Calculations on gaseous MoF4Cl (name: chlorotetrafluoromolybdenum) with ωB97X-D3(BJ) yield a Hirshfeld charge on the Mo atom of 0.98 e, a least positive Hirshfeld charge on one F atom of -0.27 e, a most positive Hirshfeld charge on one F atom of -0.17 e, a Hirshfeld charge on the Cl atom of -0.10 e, a Hirshfeld spin population on the Mo atom of 0.77 and a lowest Hirshfeld spin population on one F atom of 0.00.

Calculations on the gas-phase dissociative electron attachment e⁻ + AlMeBr → AlBr + CH3⁻ with B2GP-PLYP-D3(BJ)//ωB97X-D3(BJ) (remark: not checked against measurements) yield a thermochemical threshold energy at 0 K of 1.49 eV.